Compound  Case  Functional  Remark  Result
rhombohedral LaSb₅O₁₂(101̄4) with a rhombohedral GeTe(112̄0) overlayer  -  r²SCAN+rVV10  -  work of separation 0.76 J/m²; shortest distance across 1.79 Å; interface dipole -0.49 eV
cubic CsBr(110) with a ζ-Fe2N-type W₂C(101) overlayer  -  r²SCAN+rVV10  this method failed a lab check: work of separation  work of separation 0.78 J/m²
orthorhombic Cs₂Se₃(110) with a tetragonal TaO₂(110) overlayer  -  r²SCAN+rVV10  -  shortest distance across 2.56 Å; interface dipole 1.12 eV
ScPt contact to 4H-SiC(0001̄)  -  r²SCAN with HSE06 band edges  this method failed its lab check  electron barrier 1.66 eV; hole barrier 1.47 eV
β-Al1.25Ga0.75O3/β-Al0.25Ga1.75O3 on β-Al0.25Ga1.75O3(−201)  -  a dielectric-dependent hybrid + spin-orbit coupling  this method failed a lab check: barrier for holes  hole barrier from the first layer into the second -0.262 eV
trigonal HfS₂(0001) with an orthorhombic SrSn(001) overlayer  -  r²SCAN+rVV10  -  shortest distance across 2.96 Å; interface dipole -1.91 eV
VPt₃ contact to InP(110)  -  r²SCAN with HSE06 band edges  this method failed its lab check  electron barrier 0.35 eV; hole barrier 0.99 eV
K0.5Ag0.5Nb0.75Sb0.25O3/PbTiO3 on SrTiO3(001)  -  a dielectric-dependent hybrid + spin-orbit coupling  this method failed a lab check: barrier for electrons  electron barrier from the first layer into the second 0.382 eV
interfacial P_As in TiN(001)/In₀.₅Ga₀.₅As(001)  0.72 x 10^14 cm^-2  DFT (r2SCAN)  an idealized interface; this method failed its lab check on Si and Ge  segregation energy (from the interior of In0.5Ga0.5As) -0.10 eV
a-Al₀.₉Mg₀.₁O₁.₄₅/1L MoSe₂ interface  -  dielectric-dependent PBE0  a learned potential made the glass; this method failed its lab check  calculated insulator gap 7.083 eV
cubic SrN₂O₆(100)/orthorhombic GeS(001) heterostructure  -  r²SCAN+rVV10 with HSE06 band edges  -  valence offset (film less substrate) -4.12 eV; conduction offset (film less substrate) -0.02 eV
a-Sr₀.₆La₀.₄O₀.₈₇N₀.₂₂/GaN interface  -  DFT (r2SCAN)  a learned potential made the glass  insulator density 4.914 g/cm³; insulator's optical permittivity 4.125
Cu(111)/Ca-terminated CaTiO₃(010)  -  r²SCAN+rVV10  this method failed a lab check: a work of adhesion's change between two substrates  work of separation 0.90 J/m²; work of adhesion (at most twice the metal's surface energy) 0.90 J/m²; contact angle 121 degrees
Ru₂Si contact to Si(001), with segregated Zn  -  DFT (r2SCAN)  -  interface energy -0.18 J/m²
t-HfO₂(001) with a NaCl-type HoAs(100) overlayer  -  r²SCAN+rVV10  -  shortest distance across 2.25 Å; interface dipole 0.00 eV
rhombohedral RbPrSe₂(101̄4)/marcasite-type OsSb₂(110) heterostructure  -  r²SCAN+rVV10 with HSE06 band edges  4f levels left out  valence offset (film less substrate) -0.87 eV; conduction offset (film less substrate) 0.76 eV